First-principles data

At the rev-vdW-DF2 level, SiH₂Cl₂ on Si-terminated CoSi₂(111) with 5.4 Co atoms per nm² preadsorbed (slab cell with a surface area of 1.12 nm²) (remark: an adsorbed state may be short-lived; it may split as it lands) shows a shortest Si–Co bond length between adsorbate and surface of 2.27 Å, a shortest bond from adsorbate Si to surface Si of 2.64 Å, a shortest H–Co bond length between adsorbate and surface of 1.53 Å, a shortest Cl–Co bond length between adsorbate and surface of 2.30 Å, a r_max(Cl–Si), adsorbate-internal bonds of 2.22 Å and a r_max(Si–H), adsorbate-internal bonds of 1.88 Å.